Simulation summary

Calculations on Ti2NiMnO6 in R3, no. 146 (shear strain of +3.38% between the [11-20] and [0001] directions) with DFT (PBE) yield a nearest-neighbor distance averaged over all atoms of 1.920 Å, a shortest Ni–X distance (X in the first shell) of 2.055 Å and a longest Ni–neighbour distance in the first coordination sphere of 2.169 Å.

With DFT (PBE), we obtain for Ga2S2Te in I4/mmm, no. 139 (at the lattice parameters of In2S2Te) a nearest-neighbor distance averaged over all atoms of 2.844 Å and an average Ga-site bond length (5 nearest neighbors) of 2.726 Å.

Calculations on a 2D sheet of GaHgSSe (+2% equibiaxial in-plane strain) with DFT (PBE) yield a nearest-neighbor distance averaged over all atoms of 2.536 Å, a thickness excluding van der Waals radii of 5.571 Å, a shortest Se–X distance (X in the first shell) of 2.861 Å and a longest Se–neighbour distance in the first coordination sphere of 2.861 Å.

Calculations on CaMg3 in I4/mmm (on the lattice of CaAg3) with DFT (r2SCAN) yield a nearest-neighbor distance averaged over all atoms of 3.033 Å and an average Mg-site bond length (12 nearest neighbors) of 3.068 Å.